DFT results

pristine Mo(110) compared to a-SiO2 with a surface OH density of 4.1 per nm², initial uptake of HfCl4 after the inhibitor acetic acid (100 Pa; a full layer wherever it stays), precursor partial pressure 10 Pa / transition-state theory on rev-vdW-DF2//r²SCAN+rVV10 (no better than guessing on published processes) (remark: this method missed its lab check on sticking probabilities; first steps on ideal surfaces, not a film's selectivity; one patch of a glass that a learned potential made; the slab has a lower form; this approach missed its lab check on selectivity; uptake on SiO2 may be too low) / log10 of the uptake rate ratio of Mo(110) to SiO2 at 150 °C 5.4